DFT results

- NiCuIn4, (101) thin film, approximately 7 Å thick, {111} in cubic notation, with gold replacing the outermost indium: r²SCAN electronic density of states near the Fermi level (within about 0.2 eV) 0.399 states/eV per atom
- Hf6GaBi2 in P-62m, neutral hafnium vacancy (12-fold site), 27-atom supercell: PBEsol electronic density of states near the Fermi level (within about 0.4 eV) 0.603 states/eV per atom
- La5Pb3C in P63/mcm, N substituting for C, 1 in 4: HSE06 electronic density of states near the Fermi level (within about 0.4 eV) 0.598 states/eV per atom
- La5Ag3 in P4/mmm, (110) surface, 13.3 Å film: PBEsol calculated VBM–CBM gap 0.00 eV
- MoCu3Te4 in P-43m, phosphorus incorporated on the tellurium sublattice, 1 out of 16: r²SCAN lattice parameter along the a axis 5.867 Å, average of the 4 shortest interatomic distances from the doping site 2.286 Å, volumetric strain based on volume per atom -1.311 %
- Rb2NbF6 in P-3m1: r²SCAN+rVV10 electronic density of states near the Fermi level (within about 0.4 eV) 0.852 states/eV per atom
- NiPSe3 in C2/m, Si substituting for P, 1 in 6: r²SCAN+rVV10 (remark: not the ground state) lattice parameter along the a axis 6.131 Å, b lattice parameter 10.62 Å, lattice parameter c 6.899 Å, average of the 4 shortest interatomic distances from the doping site 2.242 Å, volumetric strain based on volume per atom -0.564 %
- Rh2Pd7 in P-31m, neutral rhodium-on-palladium antisite (next to 6 Pd and 6 Rh), 27-atom cell, Pd-rich growth conditions: HSE06 (remark: doubtful: it includes the strain energy of another functional's geometry) E_f -0.19 eV
- (001) ZrCo4Ge6 surface in I-42m, 8.5 Å thick: r²SCAN+rVV10 work function Φ 5.10 eV
- ZrTi3NbN5 in R3m, neutral niobium-on-zirconium antisite, 40-atom supercell: GAM (remark: doubtful: the cells may differ in a second way, such as a distortion that only some of them made, so their differences needn't come from the stated change) electronic density of states near the Fermi level (within about 0.4 eV) 0.428 states/eV per atom
- Ti2RuRh in Fm-3m: r²SCAN lattice parameter along the a axis 6.150 Å, D_calc 8.557 g/cm³, mean NN distance 2.663 Å, minimum distance between any two atoms 2.663 Å
- ScTi2Ga4 in I4/mmm: r²SCAN E_f -0.58 eV atom⁻¹